Simulation summary

Compound, Symmetry, Method, Spin splitting of the valence band [meV], α (VB spin splitting) [eV Å], Conduction-band spin splitting [meV], Linear spin-splitting coefficient of the conduction band [eV Å]
Ba2IF3, "P-3m1, no. 164", r2SCAN+SOC, 0.00, 0.00, 0.00, 0.00